Q: What does r2SCAN give for TlS<sub>2</sub>IO<sub>8</sub> (space group C2/m)?
A: The principal component of the electric field gradient at the thallium site is -6.29 ×10²¹ V/m², the η of the EFG at Tl is 0.28, the principal component of the electric field gradient at the sulfur site is -5.65 ×10²¹ V/m², the η of the EFG at S is 0.43, the unsigned quadrupole coupling constant (QCC) of S is 9.47 MHz and the S NQR frequency ν<sub>NQR</sub> (highest line) is 4.88 MHz.